| Compound | System | Theory | Remark | Density of atomic contacts across the interface between film-side Zr and electrode-side Pt [per nm²] | d_min(Zr_film–Pt_electrode) [Å] | Mean contact distance d(Zr_film–Pt_electrode) [Å] |
|---|---|---|---|---|---|---|
| ferroelectric o-phase (Pca21) Hf0.5Zr0.5O2 (001) layer between two grounded W (110) contacts | 8 cation planes thick, ordered alloy, bcc W strained to fit the film, abrupt single-domain model, polarization counted from cubic fluorite, with Pt in place of the metal of the electrode's first plane at its top interface, polarized toward the top interface, at the interface that the polarization points toward | r²SCAN+rVV10 | not checked against measurements; an electrode reconstructed; the film reconstructed here | 11.4 | 2.77 | 3.09 |